{"compound": "gaseous BH2(NH3)⁺", "system": "singlet, cation of: amminedihydridoboron", "method": "ωB97X-D3(BJ)", "zero point energy (ZPE) [eV]": 1.646, "min. harmonic vib. freq. [cm^-1]": 45, "harmonic wavenumber of the highest-frequency mode [cm^-1]": 3505}
{"compound": "H interstitial in amorphous In-Ga-O (In:Ga = 2:1)", "system": "averaged over sites", "method": "HISS", "remark": "a learned potential made the glass; not checked against measurements", "position of the (+1/-1) defect level below the bottom of the conduction band (hydride centres only in the -1 state) [eV]": -0.76}
{"compound": "amorphous phase of In-Ga-Zn-O with 1:3:6 cation stoichiometry", "system": "O atom (neighbours Ga at 1.90 Å (which has 3 O), Zn at 1.93 Å (4 O), Zn at 1.99 Å (4 O), Zn at 2.28 Å (5 O); 2.73 Å from the defect) at an O vacancy (charge +1; the missing O was bonded to 2 Ga and 1 Zn; nearest metals Ga at 1.8 Å, Zn at 2.2 Å, Ga at 2.3 Å, Zn at 3.1 Å and Ga at 3.1 Å)", "method": "LAK on r2SCAN geometries", "remark": "a learned potential made the glass; it may ionize in a larger cell; this form is never the stable one in HSE06", "site-projected s spin magnetisation (PAW sphere) [electrons]": 0.008, "α minus β p-electron population in the atom's PAW sphere [electrons]": 0.060}
{"compound": "amorphous InGaZnO₄ quenched at 3 K/ps", "system": "O atom (bonded to 1 In and 2 Ga at 1.83 to 2.23 Å), melt-quench model no. 2, without defects", "method": "HSE06 on r2SCAN geometries", "remark": "such values missed their lab check; a learned potential made the glass", "¹⁷O C_Q [MHz]": 4.57}
{"compound": "gaseous InEtCl2", "system": "name: dichloro(ethyl)indium", "method": "B2GP-PLYP-D3(BJ)//ωB97X-D3(BJ)", "remark": "not checked against measurements", "vertical ionization energy [eV]": 10.23, "adiabatic IP [eV]": 9.32, "EA (vertical) [eV]": 0.18, "adiabatic electron affinity (AEA) [eV]": 1.60, "VDE of the anion [eV]": 2.56}
{"compound": "gas-phase reaction Ti(MeCp)(OiPr)3 → Ti(MeCp)H(OiPr)2 + Me2CO", "method": "transition-state theory on ωB97M(2)//PBE0-D3(BJ)", "remark": "not checked against measurements", "log10 of the high-pressure-limit rate constant in s⁻¹ at 200 °C": -10.4, "log10 of the high-pressure-limit rate constant in s⁻¹ at 300 °C": -6.2, "log10 of the high-pressure-limit rate constant in s⁻¹ at 400 °C": -3.3}
{"compound": "amorphous HfO2 with 6.7 OH per nm²", "system": "reaction [C2H5O]* + HfI4 → I* + [C2H5O]HfI3 at a full inhibitor layer of ethanol (bound by EtOH + OH* → C2H5O* + H2O; 5.9 per nm²), 1.19 nm² cell, gas at 10 Pa", "method": "transition-state theory on r2SCAN+rVV10", "remark": "not checked against measurements; from a constrained structure, not a true saddle; in the adsorbed product the ligand only bridges to the surface; one patch of a glass that a learned potential made; other bonds change too; the products lie above the transition state; with estimated vibrations", "log10 of the site-normalised net rate (s⁻¹) at 150 °C, parallel reactions not considered": 2.0, "log10 of the site-normalised net rate (s⁻¹) at 250 °C, parallel reactions not considered": 1.2, "log10 of the site-normalised net rate (s⁻¹) at 350 °C, parallel reactions not considered": 0.7}
{"compound": "gas-phase OH⁺ formation via e⁻ + HfF₂(OH) → HfF₂ + OH⁺ + 2e⁻", "method": "ωB97M-V//ωB97X-D3(BJ)", "remark": "not checked against measurements; the spin-orbit correction may lower a closed shell slightly too much", "thermochemical threshold Eth(0 K) [eV]": 18.40}
{"compound": "isolated slab with 4 metal-atom layers built from bulk ferroelectric Pca21 ZrO₂ in the (100) orientation", "system": "c as the polar axis, 2 O removed from each side per 26 Å² cell, 2 F added for every O removed", "method": "r2SCAN on r2SCAN+rVV10 geometries", "remark": "not checked against measurements", "surface energy per unit area (mean of both faces, relative to the crystal and free HF and H2O at 0 K) [J m⁻²]": -1.24, "E_form referenced to monoclinic P21/c bulk and free molecular HF and H₂O at 0 K [meV per cation]": -446.9, "energy of the parent bulk crystal relative to the bulk monoclinic (P21/c) phase [meV per cation]": 50.0, "oxygen-to-fluorine substitution energy of the bare film per O replaced by 2 F (reactant HF, byproduct H₂O, negative if favorable) [eV]": -2.509, "absolute electrostatic potential energy difference between the vacuum regions on either side of the slab [eV]": 0.00}
{"compound": "cubic InAs", "space_group": "F4̄3m, #216", "system": "substitutional B on the As site (BAs)", "method": "r2SCAN+rVV10 with HSE06 band edges", "remark": "a charge may not be stable; spin-orbit coupling matters here, and is left out; this method missed its lab check", "ε(1−/2−) − Ev [eV]": 0.30, "Ec − ε(1−/2−) [eV]": 0.13}
{"compound": "cubic diamond (C)", "system": "substitutional As (AsC), charge +1, atom: C with 4 C at 1.52 to 1.56 Å, 2.6 Å from the defect", "method": "PBEsol ΔSCF on r2SCAN geometries", "remark": "such values missed their lab check", "C 1s core-level shift (CLS) referenced to the ideal bulk crystal [eV]": 0.99}
{"compound": "hydroxylated (010) surface of β-Ga₂O₃ with terminal and bridging OH densities of 5.8 and 5.8 nm⁻², respectively", "system": "reaction O-H* + (O)2GaEt* → (O)3Ga* + C2H6 (later ligand exchange; following O-H* + GaEt3 → O-GaEt2* + C2H6 and then O-H* + O-GaEt2* → (O)2GaEt* + C2H6; the grafted Ga is bonded to two O and two OH of the surface), A = 1.37 nm² per surface cell", "method": "ωB97M-V//r2SCAN+rVV10", "remark": "r2SCAN+rVV10 missed its lab check on barriers", "activation barrier [eV]": 1.71, "Eb,rev referenced to the adsorbed products [eV]": 1.43}
{"compound": "wurtzite-structure (B4) CoO(0001) with 5.7 bridging OH per nm², standing in for the native oxide of cobalt", "system": "MoCl5 adsorbed on a full inhibitor layer of acetylacetone (enol) (bound by Hacac + OH* → C5H7O2* + H2O; 2.8 per nm²), A = 1.40 nm² per cell", "method": "transition-state theory on rev-vdW-DF2//r2SCAN+rVV10", "remark": "not checked against measurements; a surface atom is drawn up, over an unknown barrier; its electronic state is in doubt; this method nearly closes the oxide's gap; with estimated vibrations", "Arrhenius activation energy for molecular desorption (400 °C) [eV]": 2.95, "log10 k_des (k_des in s⁻¹) for desorption of the intact molecule at 250 °C": -10.8, "log10 k_des (k_des in s⁻¹) for desorption of the intact molecule at 400 °C": -4.4, "log10 k_des (k_des in s⁻¹) for desorption of the intact molecule at 550 °C": -0.4}
{"compound": "zinc blende Ge₀.₅Si₀.₅", "system": "substitutional N on the Ge site (NGe), ordered approximant, uncharged defect, nitrogen relaxed out of the substitutional site, unpaired electrons: 1", "method": "r²SCAN", "on-site force constant of N along the softest direction [eV/Å²]": 5.0, "on-site IFC of N (intermediate axis) [eV/Å²]": 17.4, "N self-force constant along the stiffest principal axis [eV/Å²]": 17.4}
{"compound": "Si substituting for Ti at the coincidence interface of C54 TiSi2(001) with two sheets of graphene", "system": "one antisite atom per 0.59 nm², matched at 1:4 surface cells, rotated by 0.1°, graphene strained by -2.8% and -3.4%, with a the shortest axis and c the longest", "method": "rev-vdW-DF2", "remark": "not checked against measurements; an idealized interface, with no sites tried inside the graphene; the antisite atom relaxes over 1 Å off that site", "E_seg,min (from a substitutional site in bulk TiSi₂, negative if bound) [eV]": -2.57}
{"compound": "regular network O atom close to the interface of amorphous HfO₂ on amorphous InGaZnO₄", "system": "2.0 Å into the amorphous InGaZnO4 from interface 2, total charge +1, reaction: O-H → H on another O, sought towards the channel's middle", "method": "HSE06 + transition-state theory with a kT/h prefactor", "remark": "one path at one site in one model; may include a change elsewhere in the stack; more than one step, with one saddle converged; not checked against measurements", "order of magnitude, log10(k/s⁻¹), of the forward rate with zero-point vibrational energy correction at 125 °C": 2.0, "order of magnitude, log10(k/s⁻¹), of the forward rate with zero-point vibrational energy correction at 400 °C": 6.7, "log10 of the ZPE-corrected reverse rate constant in s⁻¹ at 125 °C": -3.9, "log10 of the ZPE-corrected reverse rate constant in s⁻¹ at 400 °C": 3.2}